First-principles data

## amorphous InGaZnO₄ (a-InGaZnO₄), Ga atom (bonded to 5 O; 3.95 Å from the defect) at an O vacancy (charge 0; the missing O was bonded to 1 Ga and 2 Zn; nearest metals Zn at 1.8 Å, Zn at 2.4 Å, Ga at 3.5 Å, Zn at 3.6 Å and Zn at 3.6 Å)
r²SCAN results
remark: not checked against measurements; a learned potential made the glass; it may ionize in a larger cell; includes a lasting rearrangement of the glass; with the core hole its sign may differ
Ga 1s BE shift (initial state only) vs. mean Ga BE of the defect-free film: 0.04 eV
initial-state contribution to the Ga 1s binding energy shift, referenced to the same atom with no defect present: -0.08 eV